Computed values

## wurtzite AlN in P63mc, Ce on Al's site, charge +1
r2SCAN results
Ce off-site displacement Δr: 0.06 angstrom

## Si(111) covered by 1 ML H (one per top Si atom), etch step (*Si)3SiH + H2(g) → (*Si)2SiH2 + *SiH (H2 breaking the Si-Si back bond), 1.15 nm² cell
ωB97M-V//r²SCAN+rVV10 with a CCSD(T) cluster correction results
remark: not checked against measurements
binding energy of the reactant on the surface before reaction (negative if bound): -0.03 eV
reaction energy relative to the separated reactants: 0.83 eV

## N2H4 adsorbed on the clean Si-Co-Si-terminated CoSi2(111) surface, coverage 0.91 per nm², intact
r²SCAN+rVV10 results
remark: not checked against measurements
adsorption energy, defined as E(adsorbate/surface) − E(surface) − E(free adsorbate): -1.52 eV

## SiF2/Mo(110)
detailed balance with unit sticking on optB88-vdW//rev-vdW-DF2 results
remark: the same calculation in rev-vdW-DF2 missed its lab check on binding energies
log10 of the thermal desorption rate constant k_des in s⁻¹ at 200 °C: -7.7
log10 of the thermal desorption rate constant k_des in s⁻¹ at 300 °C: -3.5
log10 of the thermal desorption rate constant k_des in s⁻¹ at 400 °C: -0.6